{"formula": "CrNbCN", "sg": "R3m", "xc": "LDA", "remark": "doubtful: it includes the strain energy of another functional's geometry", "ΔHf [eV/atom]": -0.7}
{"formula": "Ga4Se3Te3", "sg": "P2/m", "xc": "PBE+D3(BJ)", "ΔHf [eV/atom]": -0.3}
{"formula": "Hf2SiC3", "sg": "Cm", "xc": "PBE", "remark": "doubtful: it includes the strain energy of another functional's geometry", "ΔHf [eV/atom]": 0.3}
{"formula": "SrCu2Ga", "sg": "R-3m", "xc": "PBEsol", "ΔHf [eV/atom]": -0.2}